Crystal; Case; Method; Remark; ¹⁷O quadrupolar coupling constant C_Q [MHz]; Electric field gradient asymmetry parameter
InGaZnO4 with an amorphous structure; O atom (bonded to 1 In and 2 Ga at 1.85 to 2.06 Å), pristine, quenched model 4; r2SCAN; "such values missed their lab check; a learned potential made the glass"; 2.82; 0.82